Calculated properties

Crystal & System & Functional & Remark & Result \\
\hline
In2O3 (Ia-3) with Se on 1.04% of the O sites (4.8×10²⁰ cm⁻³) & periodic array of neutral dopants, at the undoped r2SCAN lattice, no spin-orbit coupling & TASK on r2SCAN geometries & not checked against measurements & conduction band velocity normalized to the undoped band's at the level one electron per dopant would reach (corrected for the dopant array's band folding) 1; unfolded conduction-band spectral weight at the Fermi level expected for one electron per dopant 98 %; Se-projected weight of the conduction band at the EF expected for one electron per dopant 0.7 %; projected weight of the undoped conduction band on the atom to be replaced, at the level one electron per dopant would reach 0.4 % \\
AlP (F-43m) with C on 1.56% of the Al sites (3.8×10²⁰ cm⁻³) & periodic array of neutral dopants, at the undoped r2SCAN lattice, no spin-orbit coupling & LAK on r2SCAN geometries & not checked against measurements & conduction band velocity normalized to the undoped band's at the level one electron per dopant would reach (corrected for the dopant array's band folding) 0.88; unfolded conduction-band spectral weight at the Fermi level expected for one electron per dopant 80 %; C-projected weight of the conduction band at the EF expected for one electron per dopant 5.8 %; projected weight of the undoped conduction band on the atom to be replaced, at the level one electron per dopant would reach 0.8 % \\
β-Ga2O3 (C2/m) with I on 5.56% of the O sites (3.2×10²¹ cm⁻³) & periodic array of neutral dopants, site beside 3 Ga (1 of them tetrahedral), at the undoped r2SCAN lattice, no spin-orbit coupling & DFT-r2SCAN & not checked against measurements; the mass is rough, as the band is strongly mixed & doped-to-undoped band velocity ratio at the Fermi surface, corrected for supercell band folding 0.90 \\
Te-substituted diamond (Fd-3m, Te/(Te+C) = 0.781%, Te content 1.4×10²¹ cm⁻³) & neutral dopant in a 3m configuration, repeated periodically, cell clamped at the dopant-free r2SCAN lattice, SO coupling ignored & TASK on r2SCAN geometries & not checked against measurements; another form is close in energy, and other methods may prefer it & conduction band velocity normalized to the undoped band's at the level one electron per dopant would reach (corrected for the dopant array's band folding) 0.93; unfolded conduction-band spectral weight at the Fermi level expected for one electron per dopant 74 %; Te-projected weight of the conduction band at the EF expected for one electron per dopant 10 %; projected weight of the undoped conduction band on the atom to be replaced, at the level one electron per dopant would reach 0.8 % \\